## ScBi2SeS3Cl [Cm]
rMS-RPBEl results
remark: doubtful: it includes the strain energy of another functional's geometry
ΔH_mix relative to ScBi2S4Cl (C2/m) and ScBi2Se4Cl (C2/m): -3.998 meV per atom

## ScBi2Se3SCl [Cm]
LDA results
remark: doubtful: it includes the strain energy of another functional's geometry
ΔH_mix relative to ScBi2S4Cl (C2/m) and ScBi2Se4Cl (C2/m): -1.405 meV per atom